DFT results

ZnV2O6 (zinc vanadium oxide) (Amm2, #38), (1 1 0) face, film thickness 5.6 Å; DFT (PBEsol); valence band maximum below the vacuum level: 7.60 eV
Cd3ZnS2Te2 (Pm, #6), substitutional iodine impurity at the sulfur site (next to 4 Cd), substituted fraction x = 1/8; DFT-LDA (remark: doubtful: it includes the strain energy of another functional's geometry); substitution energy E_sub: 1.23 eV
intermetallic TiCu2 (Cmcm, #63), (0 1 0) face, film thickness 9.0 Å; r2SCAN meta-GGA (remark: doubtful: it includes the strain energy of another functional's geometry); surface energy: 1.77 J/m²
Hf5Te4 (hafnium telluride) (I4/m, #87), substitutional rhenium impurity at the hafnium site (12-fold site), substituted fraction x = 1/15; MS1; substitution energy E_sub: 1.14 eV